{"compound": "Ca₂CuO₃", "space_group": "Immm, #71", "system": "(010) facet, 3.8 Å thin film", "method": "r²SCAN", "density of states within about 0.2 eV of the Fermi level [states/eV per atom]": 0.580}
{"compound": "TiCoSi", "space_group": "Pnma, #62", "system": "(010) facet, 7.3 Å thin film", "method": "DFT-LDA", "density of states within about 0.2 eV of the Fermi level [states/eV per atom]": 0.955}
{"compound": "CoCu", "space_group": "P6̄m2, #187", "system": "(112̄0) facet, 8.6 Å thin film", "method": "GGA-PBEsol", "density of states within about 0.2 eV of the Fermi level [states/eV per atom]": 1.076, "spin polarisation near the Fermi level [%]": -66.51, "largest spin moment on one atom [μB]": 1.800}
{"compound": "TaTiAl₈", "space_group": "P2/m, #10", "system": "(110) facet, 5.1 Å thin film", "method": "GGA-PBE", "remark": "doubtful", "density of states within about 0.2 eV of the Fermi level [states/eV per atom]": 0.646}